Simulation summary

When gaseous BF(OH2) (name: aquafluoroboron) is calculated with G0W0@ωB97X-D3(BJ)//ωB97X-D3(BJ) (remark: not checked against measurements), the IE of occupied level 6, numbered from the top with degenerate levels merged is 20.9 eV, the IE of occupied level 7, numbered from the top with degenerate levels merged is 32.5 eV and the IE of occupied level 8, numbered from the top with degenerate levels merged is 39.9 eV.
When gaseous S(O)H2 (name: dihydridooxosulfur) is calculated with G0W0@ωB97X-D3(BJ)//ωB97X-D3(BJ) (remark: not checked against measurements), the IE of occupied level 6, numbered from the top with degenerate levels merged is 23.4 eV and the IE of occupied level 7, numbered from the top with degenerate levels merged is 31.8 eV.